Calculated properties

reaction dmbd* → CH3C(CH2)C(CH2)CH2* + H* on Ru/Si-terminated CsCl-type RuSi(110), dmbd: 2,3-dimethylbutadiene by r2SCAN+rVV10//rev-vdW-DF2 (remark: not checked against measurements) -> ΔEr (each adsorbed species calculated separately) 0.63 eV
an N vacancy near the interface of Si4O5N2 on Si(001), 4.1 Å into the amorphous Si4O5N2 from interface 1, at a site bonded to 3 Si by HSE06 (remark: one site in one model; a metastable level; the defect moves or rebonds away from this site; includes a wider rearrangement of the stack; this method missed its lab check; includes rebonding) -> mass-weighted displacement ΔQ between charge states +1 and 0 13.7 amu^½ Å
Nb4 Si5 V2 [Ibam], r²SCAN meta-GGA geometry, axes labelled b, a, c from longest to shortest by r2SCAN + spin-orbit coupling -> ⟨vF⟩ 2.79 ×10⁵ m/s
the gas-phase dissociative electron attachment e⁻ + SbHBr2 → SbHBr + Br⁻ by r2SCAN-D4//ωB97X-D3(BJ) (remark: not checked against measurements) -> thermochemical threshold at 0 K -0.57 eV